Computed values

compound, method, remark, result
tetragonal CaO2 (001) covered by monoclinic BiO2 (11-1), r2SCAN+rVV10, -, work per unit area to separate the interface into two free surfaces 0.561 J/m2; d_min (film–substrate) 2.31 Å; interfacial dipole shift -0.401 eV
"tetragonal MgF2 (101) covered by hexagonal ZrTe (10-11), fit 2", r2SCAN+rVV10, this method failed a lab check: work of separation, work per unit area to separate the interface into two free surfaces 0.838 J/m2
"hexagonal WC (10-10) covered by hexagonal Ti2AlN (0001), fit 4", r2SCAN+rVV10, -, work per unit area to separate the interface into two free surfaces 6.72 J/m2; d_min (film–substrate) 1.98 Å; contact potential difference -0.527 eV
Pmc21 AlGaN2(100) [wurtzite (11-20)] on I41/amd HfSiO4(110), r2SCAN+rVV10, -, work per unit area to separate the interface into two free surfaces 1.28 J/m2; d_min (film–substrate) 1.79 Å; interfacial dipole shift -0.515 eV
hexagonal Mg (0001) covered by tetragonal TaO2 (100), r2SCAN+rVV10, -, work per unit area to separate the interface into two free surfaces 1.13 J/m2; d_min (film–substrate) 1.95 Å; contact potential difference 0.862 eV
orthorhombic ScAlN2 (110) [wurtzite (10-10)] covered by cubic KMgF3 (110), r2SCAN+rVV10, -, work per unit area to separate the interface into two free surfaces 1.15 J/m2; d_min (film–substrate) 1.79 Å; interfacial dipole shift -0.439 eV
Mo (110)/baddeleyite-type ZrO2 (111), r2SCAN+rVV10, this method failed a lab check: a work of adhesion's change between two substrates, reversible work per unit area to separate the interface into two free surfaces 1.85 J/m2; work of adhesion W_ad (at most 2γ_metal) 1.85 J/m2; angle of contact 117 °
"P21/c As2Se3(010) on P63/mmc MoSe2(0001), fit 2", r2SCAN+rVV10, -, work per unit area to separate the interface into two free surfaces 0.289 J/m2; d_min (film–substrate) 3.28 Å; interfacial dipole shift -0.0123 eV
monoclinic GdNbO4 (010) covered by rhombohedral BaSnF6 (10-10), r2SCAN+rVV10, -, work per unit area to separate the interface into two free surfaces 0.697 J/m2; d_min (film–substrate) 2.09 Å; interfacial dipole shift -0.0111 eV
cubic GaAs (111)B covered by rhombohedral RbTbS2 (0001), r2SCAN+rVV10, -, work per unit area to separate the interface into two free surfaces 0.617 J/m2; d_min (film–substrate) 2.23 Å; interfacial dipole shift -4.98 eV
cubic BaZrO3 (110) covered by cubic Bi2Ir2O7 (110), r2SCAN+rVV10, this method failed a lab check: work of separation, work per unit area to separate the interface into two free surfaces 1.47 J/m2
cubic TaN (100) covered by cubic Ag (100), r2SCAN+rVV10, -, work per unit area to separate the interface into two free surfaces 1.56 J/m2; d_min (film–substrate) 2.41 Å; contact potential difference 1.16 eV
cubic LaRu2 (110) covered by cubic Co2FeAl (110), r2SCAN+rVV10, -, work per unit area to separate the interface into two free surfaces 3.79 J/m2; d_min (film–substrate) 2.39 Å; contact potential difference 1.15 eV
rhombohedral NiS (10-11) covered by hexagonal Ti (10-10), r2SCAN+rVV10, -, work per unit area to separate the interface into two free surfaces 5.06 J/m2; d_min (film–substrate) 2.34 Å; contact potential difference -1.20 eV
cubic TiN (100) covered by tetragonal Cr5B3 (112), r2SCAN+rVV10, -, work per unit area to separate the interface into two free surfaces 3.25 J/m2; d_min (film–substrate) 1.85 Å; contact potential difference 1.18 eV
tetragonal CuGaSe2 (101) covered by cubic BaO (100), r2SCAN+rVV10, -, work per unit area to separate the interface into two free surfaces 0.558 J/m2; d_min (film–substrate) 1.85 Å; interfacial dipole shift -1.79 eV
"P42/mnm MgF2(101) on Fm-3m NaF(100), fit 2", r2SCAN+rVV10, -, work per unit area to separate the interface into two free surfaces 0.364 J/m2; d_min (film–substrate) 2.03 Å; interfacial dipole shift 1.91 eV
Ag (001)/BeAl2O4 (101), r2SCAN+rVV10, this method failed a lab check: a work of adhesion's change between two substrates, reversible work per unit area to separate the interface into two free surfaces 0.830 J/m2; work of adhesion W_ad (at most 2γ_metal) 0.827 J/m2; angle of contact 111 °
cubic AlSb (110) covered by orthorhombic PdSi (111), r2SCAN+rVV10, this method failed a lab check: work of separation, work per unit area to separate the interface into two free surfaces 1.41 J/m2
"R-3m RbHoS2(11-20) on P63/mmc MoTe2(0001), fit 2", r2SCAN+rVV10, -, work per unit area to separate the interface into two free surfaces 0.303 J/m2; d_min (film–substrate) 3.55 Å; interfacial dipole shift -0.333 eV
tetragonal Sm2O2Te (101) covered by hexagonal MoP (10-11), r2SCAN+rVV10, this method failed a lab check: work of separation, work per unit area to separate the interface into two free surfaces 1.26 J/m2
Fm-3m K2PdCl6(110) on Pm-3m RbGeI3(110), r2SCAN+rVV10, -, work per unit area to separate the interface into two free surfaces 0.168 J/m2; d_min (film–substrate) 2.51 Å; interfacial dipole shift 0.660 eV
cubic Dy2O3 (110) covered by cubic Ta (110), r2SCAN+rVV10, this method failed a lab check: work of separation, work per unit area to separate the interface into two free surfaces 1.79 J/m2
orthorhombic RuSb2 (010) covered by rhombohedral InGaZnO4 (11-20), r2SCAN+rVV10, -, work per unit area to separate the interface into two free surfaces 0.786 J/m2; d_min (film–substrate) 2.03 Å; interfacial dipole shift -0.0925 eV
orthorhombic AlInN2 (010) [wurtzite (10-10)] covered by rhombohedral NaBiO3 (0001), r2SCAN+rVV10, -, work per unit area to separate the interface into two free surfaces 0.929 J/m2; d_min (film–substrate) 2.14 Å; interfacial dipole shift -1.47 eV
"orthorhombic LaRh (111) covered by cubic Au (100), fit 3", r2SCAN+rVV10, -, work per unit area to separate the interface into two free surfaces 2.69 J/m2; d_min (film–substrate) 2.73 Å; contact potential difference 1.93 eV
orthorhombic Cu2MgSiSe4 (010) covered by hexagonal WS2 (0001), r2SCAN+rVV10, -, work per unit area to separate the interface into two free surfaces 0.255 J/m2; d_min (film–substrate) 3.29 Å; interfacial dipole shift 0.0594 eV
"cubic LuPd (111) covered by cubic Li (100), fit 3", r2SCAN+rVV10, -, work per unit area to separate the interface into two free surfaces 1.70 J/m2; d_min (film–substrate) 2.49 Å; contact potential difference -0.852 eV
cubic BaSnO3 (110) covered by cubic YN (100), r2SCAN+rVV10, -, work per unit area to separate the interface into two free surfaces 1.27 J/m2; d_min (film–substrate) 2.13 Å; interfacial dipole shift -1.03 eV
tetragonal BaSrTi2O6 (100) [perovskite (110)] covered by cubic Nb (110), r2SCAN+rVV10, this method failed a lab check: work of separation, work per unit area to separate the interface into two free surfaces 2.14 J/m2
orthorhombic GeS (001) covered by cubic Ca2Nb2O7 (110), r2SCAN+rVV10, -, work per unit area to separate the interface into two free surfaces 0.721 J/m2; d_min (film–substrate) 1.82 Å; interfacial dipole shift -0.805 eV
Fm-3m Al(100) on P42/nmc HfO2(001), r2SCAN+rVV10, this method failed a lab check: work of separation, work per unit area to separate the interface into two free surfaces 1.08 J/m2